DFT results

Compound  Symmetry  Method  Effective mass of holes at 8° to the a-axis [mₑ]  Hole eff. mass (8° from ab-plane normal) [mₑ]  b-axis hole effective mass [mₑ]
Ag2GeO2F2  C2/m  DFT-r2SCAN  2.0  6.9  19